Calculated properties

r²SCAN run on CaBiF6 (R-3, rhombohedral) finished: largest site-resolved magnetic moment = 0.15 Bohr magnetons
r²SCAN+rVV10 run on RbIn(CO3)2 (R-3m, rhombohedral) finished: ΔH_f = -1.7 eV/atom
r²SCAN, on the structure from r²SCANh, of the electrons alone, at long wavelengths run on Tl2P2S6 (Immm, orthorhombic) finished: index of refraction computed with r²SCAN = 2.300, birefringence calculated with r²SCAN = 0.246
r²SCAN run on Y2Ir3Al (R-3m, rhombohedral) finished: volume = 18 Å³/atom
r²SCAN+rVV10 run on NaMo2O4 (C2/m, monoclinic) finished: volume = 12 Å³/atom
r²SCAN run on V5Ge2Si (I4/mcm, tetragonal) finished: ΔH_f = -0.4 eV/atom
r²SCAN run on Sr5Fe6O18 (R3m, rhombohedral) finished: E_hull (compound itself excluded from the hull) = 76 meV atom⁻¹
r²SCAN+U run on lithium iron(III) pyrophosphate (C2, monoclinic) finished: magnetic moment = 0.0 μB/atom
r²SCAN+rVV10 run on Cs2BaS2 (Ibam, orthorhombic) finished: calculated energy band gap = 2.6 eV
r²SCAN run on Li2ZnO2 (P21/c, monoclinic) finished: magnetic moment = 0.0 μB/atom
PBEsol run on Zr5BeSn3 (P63/mcm, hexagonal) finished: ΔH_f = -0.6 eV/atom
r²SCAN run on Li7Zr2N5 (R3m, rhombohedral) finished: density = 3.71 g/cm³, E_hull (compound itself excluded from the hull) = 85 meV atom⁻¹
r²SCAN run on L10 TaIr finished: magnetic moment = 0.0 μB/atom
r²SCAN run on CaMn2Bi2 (P21/m, monoclinic) finished: magnetic moment = 0.0 μB/atom
r²SCAN run on Co3Ni3Pt2 (R-3m, rhombohedral) finished: E_hull (compound itself excluded from the hull) = 22 meV atom⁻¹, DOS at E_F = 0.84 per eV per atom
r²SCAN+U run on Ba2CaUO6 (Fm-3m, cubic) finished: ΔH_f = -3.5 eV/atom; vs measured: Ba2CaUO6 (perovskite type): formation enthalpy -3295.8 kJ/mol (298.15 K, solution calorimetry)
HSE06 run on GdAlWO6 (Pna21) finished: calculated energy band gap = 4.9 eV
r²SCAN+D4 run on Li4SbS2Br3 (C2/m, monoclinic) finished: volume = 21 Å³/atom
r²SCAN run on KYMgCl6 (P312) finished: volume = 30 Å³/atom
r²SCAN run on Sr4Hf3O10 (I4/mmm, tetragonal) finished: ΔH_f = -3.5 eV/atom
r²SCAN run on Th2SnN2Br (P4/nmm, tetragonal) finished: magnetic moment = 0.0 μB/atom
r²SCAN run on NaGaTe2 (C2/c) finished: ΔH_f = -0.7 eV/atom
r²SCAN run on sodium lanthanum sulfide (P-3m1, trigonal) finished: magnetic moment = 0.0 μB/atom
r²SCAN+U run on CoPtRh2O6 (R3, rhombohedral) finished: shear elastic modulus = 93 GPa, elastic modulus (E) = 246 GPa